Simulation summary

Within rev-vdW-DF2, the dissociation step SiBrCH$_3$(a) → CH$_3$(a) + SiBr(a) on the Si-terminated C49-TiSi$_2$(021) slab (bulk cell with a < c < b) is found to have a C-Si distance in the transition state (breaking bond) of 2.13 Å, a magnitude of the transition state's imaginary frequency (rigid slab) of 233 cm-1, a net Bader charge on the adsorbate in the transition state of -0.38 e and a zero-point correction to the forward barrier of -0.06 eV.